DFT results

formula, symmetry, case, theory, remark, result
RbCs4AuP2, R-3m, -, PET-MAD-S 1.6+D3(BJ) (machine-learned potential), -, E_f -0.5 eV atom⁻¹
Li2TeF6, P-31m, -, DFT-PBEsol, -, compression modulus 55 GPa
L12 HfIr3, -, -, HSEsol, -, calculated electronic band gap 0.0 eV
PbGe5P6, Cm, -, HSE06+D3(BJ), -, E_f 0.1 eV atom⁻¹
Zr4Ta3TiGe4, I-42m, -, PET-MAD-S 1.6 (machine-learned potential), -, E_f -0.7 eV atom⁻¹
Ca4CoCuAg2N2, I4/mmm, on the lattice of Sr4CoCuAg2N2, DFT-HSE06, -, calculated electronic band gap 0.0 eV
Hf4C, Pm-3m, -, MS-PBEl, doubtful, DOS near EF (about ±0.2 eV) 1.186 states/eV per atom
Ta4Nb4NiPd3, I4mm, under 6 GPa, DFT-PBEsol, -, DOS near EF (about ±0.4 eV) 0.752 states/eV per atom
3R-MoSe2, R3m, -, rev-vdW-DF2, -, mean atomic volume 20 Å³/atom
ZrTi3N2, Imma, under 8 GPa, MS-PBEl, -, DOS near EF (about ±0.4 eV) 0.489 states/eV per atom
SrPdBi2O6, R3, -, SevenNet-l3i5 (machine-learned potential), doubtful: the cell is unstable against strain in DFT, compression modulus 100 GPa
Ag2GeSSe2, Cmc21, -, PET-OMat-S (machine-learned potential), -, E_f -0.2 eV atom⁻¹